Computed values

NbTaPdTe6, 2D sheet | DFT-PBEsol (remark: doubtful: it includes the strain energy of another functional's geometry) | formation energy from the elements: -0.24 eV atom⁻¹
monoclinic Ni2NbSc (space group #6) | DFT-PBEsol | formation energy from the elements: -0.30 eV atom⁻¹